Computed values

r2SCAN+rVV10 run on isolated slab with 8 metal-atom layers built from bulk P42/nmc HfO2 in the (110) orientation, Miller indices referred to a 3.6 × 3.6 × 5.2 Å cell, clean surface (remark: not checked against measurements; it may have no barrier to the lower form; only metastable) finished: spacing between cation layers 1 and 2 (counted from the surface, mean of both faces) = 2.606 Å, spacing between cation layers 2 and 3 (counted from the surface, mean of both faces) = 2.571 Å, spacing between cation layers 3 and 4 (counted from the surface, mean of both faces) = 2.538 Å, spacing between cation layers 4 and 5 (counted from the surface, mean of both faces) = 2.529 Å
r2SCAN+rVV10 run on m-Hf0.5Zr0.5O2 (011) slab in vacuum (P21/c, 8 cation layers), Hf/Zr alternating plane by plane, εxx = εyy = +1.5%, unpassivated (remark: not checked against measurements) finished: spacing between cation layers 1 and 2 (counted from the face with the higher vacuum level) = 1.221 Å, spacing between cation layers 2 and 3 (counted from the face with the higher vacuum level) = 2.286 Å, spacing between cation layers 3 and 4 (counted from the face with the higher vacuum level) = 1.444 Å, spacing between cation layers 4 and 5 (counted from the face with the higher vacuum level) = 2.184 Å, spacing between cation layers 5 and 6 (counted from the face with the higher vacuum level) = 1.445 Å, spacing between cation layers 6 and 7 (counted from the face with the higher vacuum level) = 2.300 Å
r2SCAN+rVV10 run on free-standing (001) slab of polar orthorhombic (Pca21) ZrO2 with 2 cation layers, polar direction [001], 1×2 periodicity, 1 O²⁻ relocated per 53 Å² cell (negative face → positive face, by as-cleaved polarity) (remark: not checked against measurements; the film left that phase as it relaxed, and what it became depends on the search) finished: spacing between cation layers 1 and 2 (counted from the polarization's positive face) = 2.545 Å